| compound | space group | method | remark | result |
|---|---|---|---|---|
| Pt8Al | I4/mmm | DFT (r2SCAN) | - | volume-normalised absorption cross-section of a small spherical particle in water over 400–700 nm 14 μm²/μm³; volume-normalised absorption cross-section of a small spherical particle in water over 700–1350 nm 2.9 μm²/μm³ |
| La2Mg4RuAg | Amm2 | DFT (r2SCAN) | - | CIELAB lightness L* 80; CIE a* 1; CIELAB yellow-blue coordinate b* 3; chroma C* 3 |
| CrMnCuAu | I-4m2 | DFT (r2SCAN) | - | net magnetization 0.032 T; DOS spin polarization at EF 0.0 % |
| RhPt2Au | P4/mmm | DFT (r2SCAN) | - | mean-field critical temperature 799 K; Curie–Weiss θ 729 K; width of the magnon spectrum 925 meV |
| Ag3Au | Pmmm | DFT (r2SCAN) | - | ΔEf -0.05 eV per atom |
| C12H22ClNO4 | P21 | r²SCAN+rVV10 shifted to the HSE06 gap | - | direct optical absorption onset E_onset at 1 μm⁻¹ 6.37 eV; calculated absorption onset relative to the band gap 0.07 eV; direct optical absorption onset E_onset at 10 μm⁻¹ 8.04 eV; 589 nm absorption coefficient due to k-conserving transitions 0.00 per μm; photovoltaic efficiency limit of a 0.5 μm film from direct optical transitions 0.0 % |
| BaPt2ZnSn | I-4m2 | DFT (r2SCAN) | - | Pt–Sn nearest-neighbor distance 2.67 Å; Pt–Zn nearest-neighbor distance 2.67 Å; Ba–Pt nearest-neighbor distance 3.46 Å |
| Y6Ir5Au | Immm | DFT (r2SCAN) | - | Im ε_inter at ħω = 0.5 eV 83; Im ε_inter at ħω = 0.75 eV 57; Im ε_inter at ħω = 1 eV 38; Im ε_inter at ħω = 1.25 eV 24; Im ε_inter at ħω = 1.5 eV 16; Im ε_inter at ħω = 2 eV 9.1 |
| Tl2CdSiSe4 | I-42m | r²SCAN+rVV10 | - | mean Bader charge on thallium atoms 0.57 e; mean Bader charge on cadmium atoms 0.81 e; mean Bader charge on silicon atoms 2.17 e; mean Bader charge on selenium atoms -1.03 e |
| Hf2ZrPd4Si4 | Immm | DFT (r2SCAN) | - | plasma energy 1.69 eV; rms electron group velocity at EF 3.38 ×10⁵ m/s; ρ0λ product 69.4 ×10⁻¹⁶ Ω m²; ħω_p,min 1.17 eV; ħω_p (max) 2.05 eV; electrical resistivity times electron mean free path (ρ·λ) for transport along the best axis 49.0 ×10⁻¹⁶ Ω m² |
| KCu2F5 | Imma | r²SCAN+U | - | ΔEf -2.17 eV per atom |
| NbMo8 | I4/mmm | DFT (r2SCAN) | - | Vzz at the Nb nucleus -0.93 ×10²¹ V/m²; Nb-site field-gradient asymmetry parameter 0.00; unsigned quadrupole coupling constant (QCC) of Nb 7.21 MHz; highest Nb NQR frequency 1.20 MHz |
| MnTi(BO3)2 | R-3 | r²SCAN+U | Some of its fitted couplings may be false, so none of these values can be relied on | mean combined spin moment of each Mn atom and the polarization it induces 5 Bohr magnetons |
| Li2AcNpF8 | I-4 | r²SCAN+U | - | cell volume per atom 14.1 Å³/atom |
| C16H13BrFN3O2S | P-1 | hybrid DFT (HSE06) | - | calculated direct band gap 2.99 eV; calculated band gap with SOC 2.94 eV |
| TmAcWO6 | P312 | hybrid DFT (HSE06) | 4f levels left out | calculated band gap 4.70 eV |
| ZrTeS | P63mc | r²SCAN+rVV10 | - | Zr–S nearest-neighbor distance 2.56 Å; Zr–Te nearest-neighbor distance 2.92 Å |
| BaCaMgSe3 | Cmcm | r²SCAN+rVV10 | - | Vzz at the Ba nucleus -2.96 ×10²¹ V/m²; Ba-site field-gradient asymmetry parameter 0.31; unsigned quadrupole coupling constant (QCC) of Ba 16.9 MHz; highest Ba NQR frequency 8.59 MHz; Vzz at the Ca nucleus -0.27 ×10²¹ V/m²; Ca-site field-gradient asymmetry parameter 0.91 |
| LuMnPO | Pmc2_1 | DFT (r2SCAN) | - | magnetic moment per atom 0.00 Bohr magnetons per atom |
| CeYO2Te | I4mm | DFT (r2SCAN) | - | VB effective density of states at 300 K 9.7e+20 cm^-3; spacing between the uppermost valence band and the next one of like spin 1.18 eV; energy separation between the spin-up and spin-down valence-band maxima 1.24 eV |
| NbFe2Pt3 | P4/mmm | DFT (r2SCAN) | - | reflectance at a wavelength of 450 nm 58 %; reflectance at a wavelength of 550 nm 62 %; reflectance at a wavelength of 633 nm 66 %; reflectance at a wavelength of 650 nm 65 % |
| NbVMo4 | P4/mmm | DFT (r2SCAN) | - | average imaginary part of the interband relative permittivity (800–2500 nm) 43 |
| KSnBrF2 | P21/m | r²SCAN+rVV10 | - | electron density-of-states effective mass 0.97 mₑ; NC (300 K) 2.4e+19 cm^-3; energy difference between the first and second conduction bands 0.48 eV; hole eff. mass 2.5 mₑ; hole DOS effective mass 4.9 mₑ; VB effective density of states at 300 K 2.7e+20 cm^-3 |
| MnW3(PO4)6 | R3 | r²SCAN+U | - | mean Bader charge on manganese atoms 1.70 e; mean Bader charge on tungsten atoms 3.15 e; mean Bader charge on phosphorus atoms 3.90 e; mean Bader charge on oxygen atoms -1.44 e |